DFT results

Pd5GaP (space group P4/mmm), r2SCAN structure / HSE06 + Boltzmann transport with a constant mean free path (remark: the same calculation in r2SCAN missed its lab check; the lattice has imaginary phonons at 295 K in one or more functionals; the mean Hall coefficient's sign depends on the scattering that is assumed) / ordinary Hall coefficient for B ∥ a and ω_cτ ≪ 1 at 295 K (R_H < 0 for electrons): -2.71 ×10⁻¹⁰ m³/C / 295 K low-field ordinary Hall coefficient (B along c, electrons negative, holes positive): -2.54 ×10⁻¹⁰ m³/C / direction-averaged ordinary low-field Hall coefficient R_H at 295 K (negative for electrons): -2.65 ×10⁻¹⁰ m³/C
α-quartz GeO2 (space group P3121), N on O's site, charge +1, spin 1, about C1 symmetry, nucleus: O with 2 Ge at 1.73 to 1.76 Å, 2.65 Å from the atom with the most spin / hybrid DFT (HSE06) (remark: a lower, rearranged state exists) / smallest-magnitude principal value of the ¹⁷O hyperfine tensor: -6.66 MHz / principal component of A(¹⁷O) with the second-largest magnitude: -8.19 MHz / principal component of A(¹⁷O) with the largest absolute value: -17.3 MHz / core-polarization contribution to the ¹⁷O isotropic hyperfine coupling constant: 2.61 MHz